First-principles data

Al1 N1, C dopant on a N site, charge 0, spin 1/2, about Cs symmetry, nucleus: Al with 4 N at 1.89 to 1.91 Å, 2.98 Å from the atom with the most spin by r2SCAN on HSE06 geometries -> quadrupole coupling eQVzz/h of ²⁷Al 2.75 MHz, net spin on the atom (in its Voronoi cell) -0.001 electrons
sapphire (Al2O3), pair made of a C dopant on an Al site and a H interstitial, charge -1, spin 1/2, about C1 symmetry, nucleus: Al with 6 O at 1.84 to 2.13 Å, 3.08 Å from the atom with the most spin by r2SCAN on HSE06 geometries (remark: this charge is never the stable one) -> quadrupole coupling eQVzz/h of ²⁷Al 4.97 MHz, net spin on the atom (in its Voronoi cell) 0.004 electrons